Simulation summary

According to rev-vdW-DF2//r2SCAN+rVV10, the reaction Ga(C2H5)2* → GaC2H5* + H* + C2H4(g) (β-hydride elimination; the group's β H atom goes to a surface Ga atom that is three or more bonds from its site) at two bonded surface atoms (Ga-H and Sb-Ga(C2H5)2) on otherwise clean GaSb(110) (1.58 nm² cell) (remark: not checked against measurements) has a reaction energy to the separated products of 1.30 eV, a pre-desorption reaction energy (to adsorbed products) of 0.80 eV and an E_des (product) of 0.50 eV.
According to optB88-vdW//rev-vdW-DF2, the surface reaction AlH(CH3)2_ads → AlH(CH3)_ads + CH3_ads on NiAl(100), Al termination (remark: this method puts whole depositions too far uphill) has a reaction energy for separately adsorbed reactants and products of -0.71 eV.
At the r2SCAN+rVV10 level, the reaction P-O + HCl → P-Cl + H-O of one molecule with one P-O bond in borophosphosilicate glass with a 3:2:14 molar ratio of boron to phosphorus to silicon (model composition Si28B6P4O75) (minimum encountered when sampling such bonds) (remark: this method missed its lab check on reaction energies; the glass is a bond-switching model) shows a net reaction energy E_rxn (reference: molecule in vacuum and empty glass matrix, negative values favorable) of -0.19 eV.
At the r2SCAN+rVV10//rev-vdW-DF2 level, Ta–F bond cleavage in TaF* on Si-terminated TaSi2(10-12) precovered to 3.9 Cl per nm² (in-plane cell area 1.53 nm²) (remark: this method puts whole depositions too far uphill; an adsorbed state may be short-lived) shows a reaction energy for separately adsorbed reactants and products of 1.30 eV.
According to r2SCAN+rVV10, the reaction SiH3* → SiH2* + H* (decomposition of an adsorbed fragment; the group's H moves to a surface P atom that is three or more bonds from its site, and its Si atom bonds to a surface In atom that is two bonds from its site) at two bonded surface atoms (In-SiH3 and P-H) on otherwise bare InP(110) (A = 1.47 nm² per surface cell) (remark: not checked against measurements) has a reaction energy (negative = exothermic) of 0.62 eV and a reaction energy to the product at the most stable site found of 0.31 eV.
At the rev-vdW-DF2 level, *CCCHCHCO → *CCHCHCC + *O over Ir(100) (remark: not checked against measurements) shows a reaction energy for separately adsorbed reactants and products of 0.25 eV.
According to RPBE//rev-vdW-DF2, adsorbed CHCHCHCHC splitting into adsorbed CHCHC and C2H2 on the C54-TiSi2(131) slab (Si/Ti-terminated, axes a < b < c) (remark: not checked against measurements) has a reaction energy for separately adsorbed reactants and products of -0.13 eV.
According to r2SCAN+rVV10//rev-vdW-DF2, RuF5* → RuF4* + F* on Al/Ru-terminated RuAl(110) (remark: this method puts whole depositions too far uphill; the energy of spin polarization is rev-vdW-DF2's; the slab's lower magnetic state isn't used) has a reaction energy for separately adsorbed reactants and products of -0.94 eV.
At the rev-vdW-DF2 level, CH3N(CH2)CH2* dissociating to CH2N(CH2)CH2* + H* on Al/Cu-terminated η2-CuAl(001) (b < c < a) (remark: not checked against measurements) shows a reaction energy for separately adsorbed reactants and products of 0.71 eV.
At the r2SCAN+rVV10//rev-vdW-DF2 level, *CHCO → *CHC + *O over Rh(100) (remark: not checked against measurements) shows a reaction energy for separately adsorbed reactants and products of -0.32 eV.
According to RPBE//rev-vdW-DF2, SiH3CH3* ⟶ CH3* + SiH3* on Co/Si-terminated CoSi(100) with an acetylacetonate areal density of 2.6 per nm² (1.56 nm² cell, acac: acetylacetonate) (remark: not checked against measurements) has a reaction energy for separately adsorbed reactants and products of 1.28 eV.
At the RPBE//r2SCAN+rVV10 level, the reaction Si2H6(g) → SiH3* + SiH3* (dissociative adsorption; SiH3 goes to the In adatom and SiH3 to the In rest atom) at an adatom and the nearest rest atom (bare In and bare In) on clean InN(0001)-(2×2) surface with In adatoms (A = 1.30 nm² per surface cell) (remark: not checked against measurements; its electronic state is in doubt) shows an energy of reaction, from isolated reactants to product of -0.19 eV.